Computed values

| crystal | case | functional | calculated VBM–CBM gap [eV] | experiment |
|---|---|---|---|---|
| γ-Si3N4 | 3 GPa | PBEsol | 3.32 | Si3N4 (γ, spinel, Fd-3m) at ambient pressure: band gap = 5.05 eV |